Calculated properties

1. MoSSe (space group Cm), sheet, 1 layer: PBE+D3(BJ) enthalpy of formation -0.7 eV per atom
2. IrTe2 (space group C2/m): PET-MAD-S 1.6 (machine-learned potential) enthalpy of formation -0.3 eV per atom
3. Ge2SiN4 (space group Pm): MS2 (remark: doubtful: it includes the strain energy of another functional's geometry) enthalpy of formation -0.4 eV per atom
4. YNbO4 (space group P2/c): GGA-PBE (remark: doubtful: it includes the strain energy of another functional's geometry) enthalpy of formation -3.2 eV per atom
5. α-MoB2 (space group P6/mmm): r²SCAN+rVV10 (remark: doubtful: it includes the strain energy of another functional's geometry) enthalpy of formation -0.3 eV per atom [measured: formation enthalpy = -96.2 kJ/mol (hexagonal, 298 K)]
6. ScInGa2Al2N6 (space group Cm): rSCAN (remark: doubtful: it includes the strain energy of another functional's geometry) enthalpy of formation -1.0 eV per atom
7. L10 NiFe (space group P4/mmm): r²SCAN (remark: doubtful: it includes the strain energy of another functional's geometry) enthalpy of formation -0.1 eV per atom
8. ordered CaTe0.25Se0.75 (space group Pm-3m): GGA-PBEsol enthalpy of formation -1.9 eV per atom
9. ScInAl2O6 (space group R3): SevenNet-l3i5 (machine-learned potential) enthalpy of formation -2.7 eV per atom
10. Ga3NPAs (space group Cm): GGA-PBEsol enthalpy of formation -0.3 eV per atom
11. Mg2ZnCd5O8 (space group Pm): r²SCAN enthalpy of formation -1.6 eV per atom
12. Au3AsS3 (space group R3c): LAK (remark: doubtful: it includes the strain energy of another functional's geometry) enthalpy of formation -0.2 eV per atom
13. Ag3Cd (space group P6_3/mmc): PET-OMat-S (machine-learned potential) enthalpy of formation -0.1 eV per atom
14. Ge2AsP (space group Cm): r²SCAN+D3(BJ) (remark: doubtful: it includes the strain energy of another functional's geometry) enthalpy of formation 0.0 eV per atom
15. SnSi2 (space group I-4m2): LDA (remark: doubtful: it includes the strain energy of another functional's geometry) enthalpy of formation 0.1 eV per atom
16. Pd3Pt5 (space group I4/mmm): PET-OMat-S (machine-learned potential) enthalpy of formation 0.0 eV per atom